{"compound": "ZrTaC2", "space_group": "R-3m", "method": "optB86b-vdW", "electronic DOS in a window of about ±0.2 eV centered on the Fermi energy [states/eV per atom]": 0.290, "mean Fermi velocity ⟨vF⟩ [10⁵ m/s]": 7.129}
{"compound": "rhombohedral Hf3NbC4", "space_group": "R-3m", "method": "DFT (PBE)", "electronic DOS in a window of about ±0.2 eV centered on the Fermi energy [states/eV per atom]": 0.249}
{"compound": "tetragonal TaCo7", "space_group": "P4/mmm", "method": "DFT (PBEsol)", "remark": "doubtful", "electronic DOS in a window of about ±0.2 eV centered on the Fermi energy [states/eV per atom]": 1.030, "spin polarisation of the electronic states near the Fermi level [%]": -63.83}
{"compound": "Nb2S3Se", "space_group": "P3m1", "method": "DFT (PBEsol)", "electronic DOS in a window of about ±0.2 eV centered on the Fermi energy [states/eV per atom]": 0.873}
{"compound": "hexagonal ZrNiCu", "space_group": "P-62m", "method": "DFT (LDA)", "electronic DOS in a window of about ±0.2 eV centered on the Fermi energy [states/eV per atom]": 0.743}
{"compound": "rhombohedral Fe3Pd", "space_group": "R-3m", "method": "DFT (LDA)", "electronic DOS in a window of about ±0.2 eV centered on the Fermi energy [states/eV per atom]": 0.972, "mean Fermi velocity ⟨vF⟩ [10⁵ m/s]": 3.232, "spin polarisation of the electronic states near the Fermi level [%]": -40.00, "maximum local spin moment [μB]": 2.561}
{"compound": "monoclinic ordered Zr0.25Ti0.75Si0.5Ge0.5", "space_group": "Pm", "method": "DFT (PBE)", "electronic DOS in a window of about ±0.2 eV centered on the Fermi energy [states/eV per atom]": 0.440}
{"compound": "CsScCl3", "space_group": "P63/mmc", "system": "on the lattice of CsTiCl3", "method": "DFT (PBE)", "electronic DOS in a window of about ±0.2 eV centered on the Fermi energy [states/eV per atom]": 0.414}
{"compound": "rhombohedral PbSiCSn", "space_group": "R3m", "system": "+2.25% shear strain between [1-100] and [0001]", "method": "rVV10", "electronic DOS in a window of about ±0.2 eV centered on the Fermi energy [states/eV per atom]": 0.391, "mean Fermi velocity ⟨vF⟩ [10⁵ m/s]": 7.611, "energy difference ΔE with respect to the unstrained lattice [meV/atom]": -0.016, "stress in shear [GPa]": -0.016}
{"compound": "tetragonal K4Cd2CS2", "space_group": "P4/mmm", "system": "at 1.5 GPa", "method": "r²SCAN+D4", "electronic DOS in a window of about ±0.2 eV centered on the Fermi energy [states/eV per atom]": 0.455}
{"compound": "tetragonal NiMo", "space_group": "P4/mmm", "method": "SCAN", "electronic DOS in a window of about ±0.2 eV centered on the Fermi energy [states/eV per atom]": 0.964, "mean Fermi velocity ⟨vF⟩ [10⁵ m/s]": 4.059}
{"compound": "tetragonal Ti2AgIn", "space_group": "P4mm", "method": "r²SCAN+rVV10", "electronic DOS in a window of about ±0.2 eV centered on the Fermi energy [states/eV per atom]": 0.918, "mean Fermi velocity ⟨vF⟩ [10⁵ m/s]": 2.753}